{"compound": "Fr2AsOCl5", "space_group": "I4mm, tetragonal", "method": "r2SCAN", "remark": "doubtful", "directionally averaged hole effective mass (harmonic mean) [m_e]": 9.061}
{"compound": "YScGa2N4", "space_group": "P4mm, tetragonal", "method": "AM05", "remark": "doubtful", "directionally averaged hole effective mass (harmonic mean) [m_e]": 0.393}
{"compound": "Ba2CaTe3", "space_group": "P-3m1", "method": "mBJ", "directionally averaged hole effective mass (harmonic mean) [m_e]": 0.510}
{"compound": "Sc2InAlN4", "space_group": "Pm", "method": "PBEsol", "remark": "doubtful", "directionally averaged hole effective mass (harmonic mean) [m_e]": 0.995}
{"compound": "Na3Ag3As2", "space_group": "R-3m, rhombohedral", "method": "PBEsol", "remark": "doubtful: the gap is so narrow that the bands may be inverted", "directionally averaged hole effective mass (harmonic mean) [m_e]": 0.232}
{"compound": "LaY4LiS8", "space_group": "I-4, tetragonal", "method": "r2SCAN", "directionally averaged hole effective mass (harmonic mean) [m_e]": 0.635, "maximum zone-centre vibrational frequency of the computational cell [cm^-1]": 312.3}
{"compound": "Na2LiInBrCl5", "space_group": "P1, triclinic", "method": "r2SCAN", "remark": "doubtful", "directionally averaged hole effective mass (harmonic mean) [m_e]": 4.361}
{"compound": "kesterite Ag2ZnSiS4", "method": "PBEsol", "directionally averaged hole effective mass (harmonic mean) [m_e]": 0.915, "Voigt–Reuss–Hill shear modulus [GPa]": 21.09, "Hill-averaged Young's modulus [GPa]": 57.76, "elastic modulus C11 [GPa]": 96.23, "elastic modulus C12 [GPa]": 66.34}
{"compound": "TlMgBiBr6", "space_group": "P312, trigonal", "method": "LAK", "directionally averaged hole effective mass (harmonic mean) [m_e]": 2.067}
{"compound": "ZnCdN4F4", "space_group": "C2/m, monoclinic", "method": "TASK", "remark": "doubtful", "directionally averaged hole effective mass (harmonic mean) [m_e]": 5.401}
{"compound": "AlGaTe2", "space_group": "Cm", "method": "LMBJ", "directionally averaged hole effective mass (harmonic mean) [m_e]": 0.654}
{"compound": "ScTaO4", "space_group": "Cmmm", "method": "revTPSS", "directionally averaged hole effective mass (harmonic mean) [m_e]": 2.077}
{"compound": "RhAlI6", "space_group": "C2, monoclinic", "method": "mBEEF", "remark": "doubtful", "directionally averaged hole effective mass (harmonic mean) [m_e]": 1.858}
{"compound": "AlInGa4P2As4", "space_group": "C222, orthorhombic", "method": "r2SCAN", "directionally averaged hole effective mass (harmonic mean) [m_e]": 0.181, "maximum zone-centre vibrational frequency of the computational cell [cm^-1]": 380.6, "energy relative to the composition-weighted average of InGa2PAs2 and AlGa2PAs2 in their I-4m2 forms [meV/atom]": 0.544}
{"compound": "Ba3SiS5", "space_group": "I4/mcm, tetragonal", "method": "r2SCAN", "directionally averaged hole effective mass (harmonic mean) [m_e]": 0.685}
{"compound": "LiYTe2", "space_group": "P-3m1", "method": "PBEsol", "directionally averaged hole effective mass (harmonic mean) [m_e]": 0.301, "Voigt–Reuss–Hill shear modulus [GPa]": 24.76, "Hill-averaged Young's modulus [GPa]": 60.08, "elastic modulus C11 [GPa]": 73.75, "elastic modulus C12 [GPa]": 24.07}
{"compound": "Al5P2Sb3", "space_group": "R3m, rhombohedral", "method": "GAM", "directionally averaged hole effective mass (harmonic mean) [m_e]": 0.223}
{"compound": "GaAl3Sb2As2", "space_group": "Pmm2", "method": "HSE06", "directionally averaged hole effective mass (harmonic mean) [m_e]": 0.195, "Voigt–Reuss–Hill shear modulus [GPa]": 38.33, "Hill-averaged Young's modulus [GPa]": 95.78, "maximum zone-centre vibrational frequency of the computational cell [cm^-1]": 358.0, "energy relative to the composition-weighted average of GaAl3As4 and GaAl3Sb4 in their Pmm2 forms [meV/atom]": 36.09, "Poisson's ratio (Voigt–Reuss–Hill average)": 0.249}
{"compound": "Au3NbSe4", "space_group": "P-43m, cubic", "method": "TASK", "directionally averaged hole effective mass (harmonic mean) [m_e]": 0.469}
{"compound": "Mg2STe", "space_group": "P3m1, trigonal", "method": "PBEsol", "remark": "doubtful", "directionally averaged hole effective mass (harmonic mean) [m_e]": 0.460}
{"compound": "SnSi4C5", "space_group": "Imm2, orthorhombic", "method": "PBEsol", "directionally averaged hole effective mass (harmonic mean) [m_e]": 0.585}
{"compound": "ZrGeSiN4", "space_group": "Imma, orthorhombic", "method": "r2SCAN", "remark": "doubtful", "directionally averaged hole effective mass (harmonic mean) [m_e]": 0.748}
{"compound": "CdAl4P4Te", "space_group": "R3m, rhombohedral", "method": "BEEF-vdW", "directionally averaged hole effective mass (harmonic mean) [m_e]": 0.393}
{"compound": "CaCu2SiSe4", "space_group": "I-42m", "method": "PBEsol+U+D4", "directionally averaged hole effective mass (harmonic mean) [m_e]": 0.693, "Voigt–Reuss–Hill shear modulus [GPa]": 7.77, "Hill-averaged Young's modulus [GPa]": 22.11, "elastic modulus C11 [GPa]": 95.66, "elastic modulus C12 [GPa]": 70.10}